Relaxed structures from a DFT study of the reaction Cu(P(CH3)3)(Cp)* → Cu(P(CH3)3)* + (Cp)* on Al-terminated θ-CuAl2(001) precovered with 3.3 (Cp) per nm²

They can include metastable forms and reference structures, such as a clean host or a free molecule. Learned potentials proposed many of the starting structures, and made any amorphous part.

A slab (Al80C30Cu30H30), relaxed in rev-vdW-DF2 with the first 60 atoms held:
170
Lattice="13.5152 0 0 0 13.5152 0 0 0 27.5" pbc="T T F"
Al 2.275 0.068 6
Al 5.474 0.428 6
Al 13.447 2.275 6
Al 3.131 2.635 6
Al 7.681 2.771 6
Al 10.88 3.131 6
Al 5.338 4.978 6
Al 8.537 5.338 6
Al 13.087 5.474 6
Al 2.771 5.834 6
Al 10.744 7.681 6
Al 0.428 8.041 6
Al 4.978 8.177 6
Al 8.177 8.537 6
Al 2.635 10.384 6
Al 5.834 10.744 6
Al 10.384 10.88 6
Al 0.068 11.24 6
Al 8.041 13.087 6
Al 11.24 13.447 6
Cu 0 0 7.218
Cu 9.461 1.352 7.218
Cu 5.406 2.703 7.218
Cu 1.352 4.055 7.218
Cu 10.812 5.406 7.218
Cu 6.758 6.758 7.218
Cu 2.703 8.109 7.218
Cu 12.164 9.461 7.218
Cu 8.109 10.812 7.218
Cu 4.055 12.164 7.218
Al 3.987 0.924 8.435
Al 7.186 1.284 8.435
Al 11.736 1.419 8.435
Al 1.419 1.779 8.435
Al 9.393 3.627 8.435
Al 12.591 3.987 8.435
Al 3.627 4.122 8.435
Al 6.826 4.482 8.435
Al 1.284 6.33 8.435
Al 4.482 6.69 8.435
Al 9.033 6.826 8.435
Al 12.232 7.186 8.435
Al 6.69 9.033 8.435
Al 9.889 9.393 8.435
Al 0.924 9.529 8.435
Al 4.122 9.889 8.435
Al 12.096 11.736 8.435
Al 1.779 12.096 8.435
Al 6.33 12.232 8.435
Al 9.529 12.591 8.435
Cu 0 0 9.653
Cu 9.461 1.352 9.653
Cu 5.406 2.703 9.653
Cu 1.352 4.055 9.653
Cu 10.812 5.406 9.653
Cu 6.758 6.758 9.653
Cu 2.703 8.109 9.653
Cu 12.164 9.461 9.653
Cu 8.109 10.812 9.653
Cu 4.055 12.164 9.653
Al 13.478 2.245 10.816
Al 7.688 2.801 10.766
Al 10.93 3.086 10.752
Al 5.26 4.978 10.764
Al 8.521 5.337 10.791
Al 13.098 5.512 10.829
Al 2.727 5.847 10.823
Al 10.674 7.693 10.848
Al 5.843 10.726 10.771
Al 10.407 10.891 10.822
Al 0.126 11.214 10.778
Al 2.276 0.066 10.852
Al 5.489 0.397 10.884
Al 3.106 2.639 10.918
Al 0.462 8.059 10.934
Al 4.975 8.202 10.909
Al 8.122 8.518 10.943
Al 2.711 10.319 10.91
Al 8.001 13.065 10.897
Al 11.274 13.441 10.913
Cu 9.465 1.31 12.081
Cu 5.369 2.692 12.108
Cu 1.311 4.071 12.078
Cu 10.769 5.369 12.092
Cu 6.704 6.707 12.081
Cu 12.176 9.441 12.088
Cu 8.092 10.753 12.13
Cu 2.715 8.116 12.203
Cu 4.078 12.105 12.167
Cu 0.019 13.493 12.172
Al 3.842 0.878 13.038
Al 9.344 3.552 13.045
Al 12.468 3.796 12.958
Al 12.251 7.09 12.997
Al 1.78 11.831 13.029
Al 9.686 12.461 12.988
Al 7.191 1.338 13.097
Al 6.776 4.425 13.088
Al 4.463 6.459 13.058
Al 9.926 9.382 13.136
Al 8.851 6.318 13.325
Al 11.674 1.277 13.418
Al 0.968 1.958 13.401
Al 3.497 3.919 13.419
Al 1.778 6.13 13.401
Al 6.709 8.893 13.412
Al 12.666 11.493 13.393
Al 6.176 11.677 13.366
Al 0.815 9.246 13.535
Al 4.068 9.88 13.574
H 8.521 0.617 14.885
C 13.015 7.033 14.855
C 10.482 12.585 14.867
C 3.835 1.51 15.024
C 8.834 7.416 14.993
C 7.453 0.458 15.076
H 4.923 1.559 15.145
C 3.101 2.843 15.096
C 0.678 6.078 15.134
C 9.795 8.625 15.065
H 7.681 11.745 15.106
C 11.004 0.488 15.2
H 0.398 5.016 15.226
C 7.467 8.095 15.208
H 2.74 8.821 15.199
C 11.716 11.706 15.179
C 6.953 12.57 15.192
C 1.671 2.345 15.347
C 0.08 8.382 15.33
H 10.824 8.371 15.35
H 10.23 1.21 15.511
H 12.176 6.738 15.529
H 6.67 7.413 15.54
H 11.47 10.674 15.469
H 12.844 9.134 15.615
C 3.424 9.61 15.56
H 9.676 12.317 15.586
H 0.946 3.066 15.748
H 1.95 11.317 15.847
C 3.084 0.579 15.858
H 9.045 6.757 15.868
H 3.451 3.408 15.992
C 9.102 9.557 15.988
C 1.828 1.071 16.057
C 7.783 9.24 16.08
C 12.053 0.253 16.211
C 6.889 1.165 16.185
C 12.466 12.477 16.195
H 3.439 13.114 16.169
C 1.357 6.683 16.294
C 2.758 10.716 16.263
C 6.104 12.551 16.339
H 7.079 2.216 16.409
C 1.005 7.991 16.413
H 4.967 8.17 16.396
C 4.363 9.062 16.549
H 9.58 10.398 16.491
H 1.025 0.544 16.564
H 7.037 9.784 16.661
H 5.571 11.672 16.702
H 12.461 1.047 16.838
H 13.276 12.053 16.792
C 6.061 0.309 16.918
H 2.094 6.166 16.911
H 1.398 8.682 17.158
C 3.297 10.839 17.518
C 4.291 9.805 17.699
H 5.46 0.593 17.782
H 3.026 11.589 18.263
H 4.87 9.64 18.608
